beta-Ga2O3 (C2/m, no. 12), N substituting for O (N_O), on the O site with 3 Ga neighbours at a mean 1.91 Å, net spin 0 μB at charge +3 and 1 μB at charge +2, in a metastable form at charge +3 by DD-r2SCAN (remark: one charge is never the lowest (negative U); a lower electronic state was found; such barriers missed their lab check, and real ones can be far lower) => Marcus electron-capture barrier, q = +3 1.22 eV
elementary step RuO4* → RuO3* + O* on Si-covered Ru(0001) with 11.8 preadsorbed Si atoms per nm², 1.02 nm² cell by r2SCAN+rVV10//rev-vdW-DF2 (remark: the same calculation in rev-vdW-DF2 missed its lab check on clean surfaces' barriers; it may split as it lands; the layer has a lower arrangement that the search missed; the barrier may be too high, as the path starts above the reactants' lowest state; the saddle has no imaginary mode on a rigid slab; the surface itself rearranges; the layer rearranges into a lower form than its reference) => forward barrier Ea,fwd, referenced to the adsorbed reactant 0.27 eV
the gas-phase ion-pair formation e⁻ + WO2I2 → WOI2⁺ + O⁻ + e⁻ by r2SCAN-D4//ωB97X-D3(BJ) (remark: not checked against measurements) => thermodynamic energy threshold E_thr at 0 K 13.80 eV
β-Si3N4(0001) with 6.0 OH and 6.0 NH per nm², etch step (*N)2(*NH)SiF + HF(g) + H2O(g) → (*N)(*NH)SiF2 + *NH + H2O(g) (HF breaking the Si-N back bond (to *N), with H2O as the proton's relay), 1.50 nm² cell by HSE06-D3(BJ)//r2SCAN+rVV10 (remark: r2SCAN+rVV10 missed its lab check on barriers; the surface is metastable, as it has a lower form) => ΔE‡ relative to the adsorbed state 1.37 eV, saddle-point energy relative to the separated reactants 0.28 eV, transition-state energy relative to the adsorbed products 0.71 eV
ZnO (space group P63mc) doped with 2.6×10²¹ cm⁻³ H (6.25% of the O sublattice), periodic array of neutral dopants, at the undoped r2SCAN lattice, site symmetry 3m, no spin-orbit coupling by LAK on r2SCAN geometries (remark: the same calculation in HSE06 missed its lab check; another form is close in energy, and other methods may prefer it) => optical band gap widening of the undoped host with the same number of electrons in the rigid-band model 1.965 eV, rigid-band conductivity effective mass of the pure host at the same free-electron density 0.579 m₀, unscreened plasma frequency ħω_p (rigid-band model of the undoped host, same electron density) 2.51 eV
dissociation of adsorbed Ni(CH2CHCH) into Ni* and CH2CHCH* on Ni/Si-terminated NiSi(111) by harmonic transition-state theory on rev-vdW-DF2 (remark: this method missed its lab check on barriers; the saddle has no imaginary mode on a rigid slab) => log10 of the forward rate constant in s⁻¹ at 200 °C 5.5, log10 of the forward rate constant in s⁻¹ at 300 °C 6.8, log10 of the forward rate constant in s⁻¹ at 400 °C 7.6, log10 of the reverse rate constant in s⁻¹ at 300 °C, per site at unit coverages 6.3
interstitial H in amorphous InGaZnO4 (cooling rate of 3 × 10¹² K/s), mean over 4 sites with 2 Zn around the site, Fermi level at the conduction band minimum, against ½H2 by HSE06 (remark: a learned potential made the glass; not checked against measurements) => defect formation energy for q = -1, with only the hydride counted at q = -1 1.21 eV
ordered Ge0.25Si0.75 (P-4m2, no. 115), Mn substituting for Si (Mn_Si), an ordered alloy, on the 2g site with 2 Si + 2 Ge neighbours at a mean 2.38 Å by DD-RSH-CAM (remark: a charge may not be stable; this method missed its lab check) => highest stable charge q 1 e
wurtzite AlN (P6_3mc, no. 186), C substituting for Al (C_Al), charge -2, spin 1/2, about Cs symmetry, nucleus: Al with 4 N at 1.83 to 1.91 Å, 4.39 Å from the atom with the most spin by HSE06 (remark: this charge is never the stable one; the isotropic part lacks core polarization) => principal ²⁷Al hyperfine coupling of smallest magnitude 6.60 MHz, intermediate-magnitude principal component of A(²⁷Al) 6.78 MHz, largest-magnitude principal component of A(²⁷Al) 8.81 MHz
manganese-doped ZrO2, antipolar orthorhombic phase (Pbca), 9.38% of cation sites doped, 4.69% of oxygen sites vacant as compensation, stress-free, one quasi-random Zr29Mn3O61 cell by r2SCAN (remark: not checked against measurements) => shortest axis of the pseudocubic unit cell 5.073 Å, bpc (apc ≤ bpc ≤ cpc) 5.141 Å, max(apc, bpc, cpc) 5.208 Å
[Hf(C2H3O2)2(OH)2(H2O)2] (solvent: water), pentagonal bipyramidal, singlet, ligand bound by 3 carboxyl O; ligand, in any protonation state: acetate by ωB97M-V/SMD//B3LYP-D4 with no outer waters => ε_HOMO -10.516 eV, ε_LUMO (orbital may be diffuse) 0.699 eV, Gibbs energy of solvation in a continuum solvent -125.1 kJ mol⁻¹, electric dipole moment 4.49 D
clean W(110) surface, reaction thiophene → C4H4S* (with its ring open), 1.13 nm² cell, gas at 10 Pa by transition-state theory on rev-vdW-DF2//r2SCAN+rVV10 (remark: this method missed its lab check on sticking probabilities; the saddle may be that of another motion) => Ea(from adsorbed state, 250 °C) in the Arrhenius rate law 0.07 eV, decadic logarithm of the rate coefficient in s⁻¹ for reaction out of the adsorbed state at 250 °C 12.0, log10 of the reverse rate constant in s⁻¹ at 250 °C -2.1, log10 of the reactive uptake coefficient at 250 °C 0.0